DFT results

Fe5Pt4Ni4 (I4/m) (at 4 GPa) was studied in GGA-PBEsol, where its unit cell dimension a equals 9.375 Å, its cell parameter along the c axis equals 3.598 Å, its volumetric mass density equals 13.59 g/cm³, its average nearest-neighbor distance ⟨dNN⟩ equals 2.513 Å, its shortest center-to-vertex distance in the Pt coordination polyhedron equals 2.519 Å and its distance from Pt to its farthest first-shell neighbor equals 2.714 Å.